Calculations on trigonal RhNaS2 [P-3m1] with GGA-PBEsol yield an effective mass of electrons of 0.36 m_0.
With SCAN, we obtain for orthorhombic Ag2BaSiSe2Te2 [Fmm2] an effective mass of electrons of 0.16 m_0.
Calculations on monoclinic Sr8TeSe3H8 [C2/m] with BEEF-vdW yield an effective mass of electrons of 0.45 m_0.
Calculations on orthorhombic Tl2RbF7 [Cmmm] with N12 yield an effective mass of electrons of 0.44 m_0.